First-principles data

DFT (r2SCAN) run on Si2N2O (Cmc21), Cu on Si's site, in its lowest form at each charge (remark: not checked against measurements) finished: ΔV_rel (q = -3, EF = EV) = 18.5 Å3, V_rel (q = -3, EF = CBM) = -13.4 Å3, dΔE_f/dε for (001) in-plane biaxial strain (positive in tension), q = -3, εF = 0 at the VBM = -254 meV/%, rate of change of formation energy with axial tensile strain, stress applied along [100] only, charge -3, electron chemical potential at the valence band maximum = -127 meV/%
PBE0-D3(BJ)//ωB97X-D3(BJ) run on dissociative attachment of a free electron to an isolated NiS molecule to form Ni⁻ and S (remark: not checked against measurements) finished: thermochemical threshold at 0 K = 2.34 eV
HSE06 on r2SCAN+rVV10 geometries run on polar orthorhombic (Pca21) ZrO2 with Al on 6.25% of the cation sites and compensating vacancies on 1.56% of the O sites, εxx = εyy = -2% referred to the polar phase's (001) plane, this phase's own lowest-energy orientation, one SQS realization, Zr30Al2O63 (remark: not checked against measurements) finished: energy relative to the polar o-phase (Pca2_1) film = -17.0 meV per formula unit
HSE06 on r2SCAN+rVV10 geometries run on tetragonal (P42/nmc) ZrO2 with Mg on 3.12% of the cation sites and compensating vacancies on 1.56% of the O sites, clamped to the polar phase's (111) plane at +2% biaxial strain, in its own lowest orientation, one quasi-random Zr31MgO63 cell (remark: not checked against measurements; the tetragonal cell is distorted, and is tetragonal only on average) finished: calculated energy gap (counting any defect levels) = 5.5 eV
PBEsol ΔSCF on r2SCAN geometries run on silicon (Si), O–Sb defect pair (O_i–Sb_Si), charge +1, atom: Si with 1 O at 1.60 Å, 2 Si at 2.31 Å and 1 Sb at 2.55 Å, 1.6 Å from the defect (remark: such values missed their lab check; one k-point can split like atoms by about 0.3 eV; the frozen core may make Si's shifts 10 to 20% too large) finished: Si 2p core-level shift relative to the perfect crystal = 1.07 eV
DLPNO-CCSD(T)/CBS//B3LYP-D4 plus ωB97M-V/SMD solvation run on reaction HF + SiF(NH2)2(NHSiH3) → SiH3(NH2) + SiF2(NH2)2 in aqueous solution, 1 M undissociated species in pure water, implicit solvent only (remark: checked against only a few measurements; the continuum hydrates HF too weakly) finished: ΔG_rxn at 25 °C = -76.4 kJ mol⁻¹
r2SCAN+rVV10 run on Cd adatom on a free-standing 1T-PtSe2 monolayer containing a single top-layer Se vacancy, adsorbed state for incidence from below (remark: this method missed its lab check) finished: height above the mid-plane of the sheet = -3.29 angstrom
DFT (r2SCAN) run on interstitially incorporated Ag in amorphous Ti42C17N41, starting positions at the largest voids, after relaxation, mean over sites (remark: a learned potential made the glass) finished: Bader charge of Ag at rest = 0.22 e, volume of the Bader basin of Ag at its resting site = 18.0 Å3, on-site magnetic moment of silver in its relaxed configuration = 0.0 μB, separation of the silver atom from its closest neighbor in the relaxed state = 2.24 angstrom
HSE06 on r2SCAN+rVV10 geometries run on polar orthorhombic (Pca21) HfO2 with Al on 6.25% of the cation sites and Ta on 6.25% of the cation sites, stress-free, single Hf28Al2Ta2O64 special quasirandom structure, collective polarization reversal through the Pbcm intermediate with oxygen crossing the cation planes (remark: not checked against measurements) finished: ferroelectric switching barrier = 188.5 meV per formula unit
DFT (PBEsol) run on hydroxylated (0001) face of wurtzite-phase ZnO with bridging OH at an areal density of 5.6 nm⁻², band of the symmetric Si-C stretch of CH3 bonded to Si (one mode per cell) at the reacting site after the step O-H* + SiMe3(NMe2) → O-SiMe3* + HNMe2, slab model with a cell area of 1.1 nm² (remark: not checked against measurements; the slab has an unscreened polarization field; the product may have lower forms; rough, from few k-points) finished: in-plane IR intensity per cell (x + y) = 0.1 km/mol
r2SCAN with semicore states run on amorphous InGaZnO_x (In/Ga/Zn molar ratio 2/2/1), In atom (bonded to 6 O at 2.05 to 2.36 Å), defect-free quenched configuration #4 (remark: such values missed their lab check, which had only other elements; a learned potential made the glass) finished: C_Q(¹¹⁵In) = 86 MHz
r2SCAN+rVV10 run on atomic F adsorbed on bare 4H-SiC(11-20), adsorbate loading of 0.93 per nm² (remark: this method missed its lab check) finished: adsorption energy E_ads (negative = exothermic) = -5.49 eV, adsorption energy per half F2 molecule consumed, free F2 as reference = -4.62 eV
ωB97M-V//r2SCAN+rVV10 run on hydroxylated m-HfO2(001) [7.6 bridging OH nm⁻²], etch step *Hf + *OH + HF(g) → *Hf-F + H2O(g) (HF turning OH into H2O), in-plane supercell area: 1.06 nm2 (remark: not checked against measurements; a better way to the gas may need less; the barrier may be largely the molecule's release from another site) finished: overall activation barrier including product desorption (maximum energy increase from any state to a subsequent one) = 0.56 eV
r2SCAN ΔSCF run on low-density a-InGaZnO4 (ρ = 5.53 g/cm³), O atom (neighbours Ga at 1.85 Å (which has 4 O), In at 2.11 Å (4 O), In at 2.12 Å (5 O); 3.86 Å from the defect) at an O vacancy holding one H (charge +1; as H on metal; the missing O was bonded to 2 In and 1 Ga; nearest metals In at 2.0 Å, In at 2.2 Å, Ga at 2.9 Å, Ga at 3.1 Å and Zn at 3.2 Å) (remark: not checked against measurements; a learned potential made the glass; without the cell's charged background, about 0.2 eV higher per unit of positive charge) finished: EB(O 1s) − ⟨EB(O 1s, defect-free film)⟩ = 0.10 eV
rev-vdW-DF2//r2SCAN+rVV10 run on clean Cu(111), reaction C5H9O2* + H2 → tBuCOOH + H* at a full inhibitor layer of pivalic acid (bound by tBuCOOH → C5H9O2* + ½ H2; 3.4 per nm²), 1.48 nm² periodic slab model (remark: r2SCAN+rVV10 missed its lab check on layers' densities and losses) finished: barrier height measured from the adsorbed state = 0.69 eV, transition-state energy referenced to the reactants at infinite separation = 0.56 eV, energy change of reaction from isolated reactants to adsorbed products = 0.02 eV, E(separated products) − E(separated reactants) = 0.40 eV, desorption energy of the gaseous by-product = 0.38 eV
r2SCAN+rVV10 run on Ru self-adatom on Ru(0001) with 25 at.% Mg in the outermost layer (remark: not checked against measurements; the slab's magnetism may be an artefact; the added element's arrangement is assumed) finished: Ea for hopping along the fast-diffusion direction = 1.722 eV, Ea (exchange mechanism, adatom with surface atom) = 2.277 eV
optB88-vdW//rev-vdW-DF2 run on the reaction Al(C2H5)(acac)* → Al(C2H5)* + acac* on Al-terminated θ-CuAl2(001), acac: acetylacetonate (remark: this method puts whole depositions too far uphill; the surface itself rearranges) finished: ΔEr (each adsorbed species calculated separately) = 0.59 eV
r2SCAN + Landauer transport run on Ni substituting for Al at the Σ5 (210)[001] symmetric tilt grain boundary in L12 Al3Sc, 0.89 solute atoms per nm² (remark: this method missed its lab check on pure metals' clean boundaries; may not be converged) finished: solute contribution to the specific grain boundary resistance = 0.43 fΩ m², RA product = 1.96 fΩ m², average electron reflection coefficient = 53.0 %, areal Landauer conductance = 0.2705 ×10¹⁵ S/m²
LAK on r2SCAN geometries run on amorphous InGaZnO_x (In/Ga/Zn molar ratio 3/2/1), In atom (neighbours O at 2.07, 2.13, 2.26 and 2.29 Å; nearest metal Zn at 2.93 Å; 1.61 Å from the defect) with the most spin in its sphere at an O vacancy (charge +1; the missing O was bonded to 3 In and 1 Ga; nearest metals In at 1.6 Å, Ga at 2.0 Å, In at 2.5 Å, In at 2.7 Å and Zn at 3.3 Å) (remark: a learned potential made the glass; it may ionize in a larger cell; this form is never the stable one in HSE06) finished: s-orbital spin population in the atom's PAW sphere = 0.102 electrons, spin-up minus spin-down p occupancy of the atom's PAW sphere = 0.028 electrons, net spin of d character in the atom's projector augmented-wave sphere = -0.002 electrons
hybrid DFT (HSE06) run on O_ad on free-standing puckered single-layer GeS (remark: the same atoms are lower as another defect; such sites, shapes and spins missed their lab check) finished: separation between the O atom and its closest neighbour, Ge, for q = -1 = 1.78 angstrom, Bader charge of the O atom in charge state -1 = -1.32 e, overall spin moment when the charge is -2 = 0.0 μB, separation between the O atom and its closest neighbour, Ge, for q = -2 = 1.81 angstrom, z(O) − z(outer atomic plane), charge state q = -2 = 0.96 angstrom, Bader charge of the O atom in charge state -2 = -1.30 e
r2SCAN+rVV10 run on Ga-substituted wurtzite Al0.75Sc0.25N (8.33% cation-site substitution), fully relaxed Al32Sc12Ga4N48 supercell, one special quasi-random structure finished: mean Born effective charge of N, ⊥ c = -2.71 e, mean Z*∥(N), parallel to c = -2.86 e
ωB97M-V with measured sublimation enthalpies run on reaction Mo(N(CH3)2)4(g) + 4 (CH3)2NNH2(g) → Mo(s) + 4 CH3NCH2(g) + 8 HCN(g) + 14 H2(g) (remark: this method missed its lab check) finished: reaction enthalpy ΔH at T = 298 K = 10.73 eV
PBE0-D3(BJ)//ωB97X-D3(BJ) run on the gas-phase dissociative ionization e⁻ + AsF4 → AsF3 + F⁺ + 2 e⁻ (remark: not checked against measurements) finished: thermochemical threshold at 0 K = 18.93 eV
PBEsol + Landauer transport run on junction of two B20-phase CoSi(001) electrodes separated by a layer of Cl with an areal density of 7.8 atoms nm⁻², stacking from bottom to top, close-packed rows parallel (remark: the same calculation in r2SCAN missed its lab check on sharp joins of pure metals; an idealized interface; sensitive to the cell, as the crystal has few channels; its magnetic state is unsure) finished: spin-up specific resistance = 137 fΩ m², specific resistance of the spin-down channel = 136 fΩ m²
hybrid DFT (HSE06) run on boron nitride (BN) (F-43m, #216), interstitial Fe (Fe_i), net charge +2 e (remark: from a small supercell, whose images affect the defect strongly; rough, as a distortion around the defect is nearly unstable) finished: minimum principal value of the onsite force-constant tensor Φii of the iron atom = 61.3 eV/Å², on-site force constant of Fe along the intermediate principal axis = 61.3 eV/Å², on-site force constant of Fe along the stiffest direction = 62.9 eV/Å²
ωB97M-V/SMD//B3LYP-D4 run on Si-Ge bond breaking by H2O in the water-solvated SiH2(OH)-Ge(SiH3)3 cluster model of SiGe, associative reaction in pure water with 3 more waters included explicitly (remark: this method missed its lab check; the change with temperature is unreliable; ωB97M-V's barriers for Ge and SiGe are far above those from measured etch rates) finished: ΔG‡(80 °C, largest rise from reactants or any earlier minimum) = 63.3 kJ mol⁻¹, log10(k_Eyring/s⁻¹) per bond at 80 °C in pure water = 3.5, ΔG‡(160 °C, largest rise from reactants or any earlier minimum) = 75.3 kJ mol⁻¹, log10(k_Eyring/s⁻¹) per bond at 160 °C in pure water = 3.9
B2GP-PLYP-D3(BJ)//ωB97X-D3(BJ) run on cleavage of the SiH(CO)–H bond in gas-phase SiH2(CO) (remark: not checked against measurements) finished: bond dissociation energy (BDE) at 0 K = 2.91 eV
RPBE on r2SCAN geometries run on niobium carbide (NbC) (Fm-3m, #225), coherent twin on (111) whose composition plane is an anion layer (remark: not checked against measurements) finished: fault energy per unit area = 599 mJ/m²
r2SCAN+rVV10 run on Sr adatom on a free-standing h-BN monolayer with a 21.8° 5-7 grain boundary with B-B bonds, adsorbed state for incidence from below (remark: this method missed its lab check) finished: height above the mid-plane of the sheet = -2.27 angstrom
LAK run on La2Sn5 (Cmmm, #65), DFT-r2SCAN optimised structure, a0 < c0 < b0 finished: ballistic-limit conductance per cross-sectional area, current crossing the (001) plane = 0.308 ×10¹⁵ S/m², ballistic-limit conductance per cross-sectional area, current crossing the (100) plane = 0.327 ×10¹⁵ S/m², ballistic-limit conductance per cross-sectional area, current crossing the (010) plane = 0.195 ×10¹⁵ S/m², ballistic-limit conductance per cross-sectional area, current crossing the (110) plane = 0.326 ×10¹⁵ S/m², ballistic-limit conductance per cross-sectional area, current crossing the (101) plane = 0.304 ×10¹⁵ S/m², ballistic-limit conductance per cross-sectional area, current crossing the (011) plane = 0.307 ×10¹⁵ S/m²
ωB97M-V/SMD//B3LYP-D4 run on NH3-aided aqueous reaction of water with the WO3 model cluster WO2(OH)-OWO2OH that breaks the W–O bond, 3 additional explicit water molecules, 1 M etchant, hydrolysis (remark: this method missed its lab check; the metal has fewer neighbors than in many solids, so may react far more easily than its film; the metal may hold too few waters; ωB97M-V's barriers on metals are below measured ones; forms with a further bridge, which can be much lower, were left out) finished: gas-phase electronic contribution to the activation free energy at 25 °C = 93.4 kJ mol⁻¹, continuum solvation contribution to the Gibbs energy of activation at 25 °C = -32.0 kJ mol⁻¹, zero-point component ΔE_ZPE of the Gibbs activation energy at 25 °C = -6.8 kJ mol⁻¹, thermal enthalpy term in the activation free energy at 25 °C = -2.9 kJ mol⁻¹, entropic component of the activation free energy (−TΔS, 25 °C) = 3.4 kJ mol⁻¹
HSE06//r2SCAN+rVV10 run on initially clean, siloxane-terminated α-quartz SiO2(0001) surface after adsorption of 1.4 HBr molecules per nm², in-plane supercell area: 1.44 nm2 (remark: a rebuilt layer, which a real surface needn't reach) finished: valence band maximum of the slab's upper half relative to vacuum = -8.66 eV, vacuum-referenced CBM projected on the upper half of the slab = -1.74 eV